Formula & Space group & Functional & Bulk modulus K [GPa] \\
\hline
Cr$_{2}$OsO$_{6}$ & P4$_{2}$/mnm & r²SCAN & 242 \\
NiCoMnMo$_{4}$B$_{7}$N$_{7}$SeS$_{7}$Cl$_{6}$ & P$\bar{3}$ & r2SCAN+rVV10 & 62 \\
V-phase Ti$_{4}$Ni$_{4}$Si$_{7}$ & - & r²SCAN & 184 \\
MgMn8V3W4O24 & R3 & r2SCAN+U & 181 \\
Mn$_{2}$CoAlC & P4/mmm & r²SCAN & 138 \\
LiFeP$_{2}$O$_{7}$ & P$\bar{1}$ & r2SCAN+U & 78 \\
NaLiMn$_{2}$As$_{2}$ & P4/nmm & r²SCAN & 41 \\
VMn$_{3}$Al$_{2}$ & P$\bar{3}$m1 & r²SCAN & 113 \\